| Crystal | Symmetry | Case | Functional | Remark | Result |
|---|---|---|---|---|---|
| aqueous conversion of [Ce(C2H6O7P2)(OH)(H2O)5]⁺ (dodecahedral, singlet, ligand bound by 2 phosphoryl O, protonated at alcohol O and phosphoryl O ×2) to [Ce(C2H5O7P2)(H2O)7]⁺ (tricapped trigonal prismatic, singlet, ligand bound by 2 phosphoryl O, protonated at alcohol O and phosphoryl O) | - | balanced by liquid water; ligand, in any protonation state: 1-hydroxyethane-1,1-diphosphonate | r2SCAN-D4/SMD//B3LYP-D4 with no outer waters | not checked against measurements | standard Gibbs energy difference (products − reactants) at 25 °C 9.7 kJ/mol |
| a-Sn-Zn-O (Sn:Zn = 1:1) containing an H_i defect | - | - | DD-PBE0 | a learned potential made the glass; not checked against measurements; some of its traps are shallow in r2SCAN, and may ionise in a larger cell | σ[E(OH + 2 adjacent trapped e⁻) − E(hydride)] across sites for q = -1 0.33 eV |
| zinc-blende-type ZnO alloyed with Na and In at cation fractions of 25% and 25%, respectively | - | zero stress, one Zn₂₄Na₁₂In₁₂O₄₈ special quasirandom structure (SQS) | r2SCAN+rVV10 | - | cell volume normalized per cation site 26.83 Å³ |
| cubic Y₂O₃ | Ia3̄, No. 206 | pair made of a nitrogen dopant on an oxygen site and the oxygen vacancy, charge +2, spin 1/2, about C1 symmetry, nucleus: O with 4 Y at 2.22 to 2.42 Å, 4.16 Å from the atom with the most spin | DFT-HSE06 | - | p contribution to the site's PAW-sphere spin magnetisation 0.011 electrons |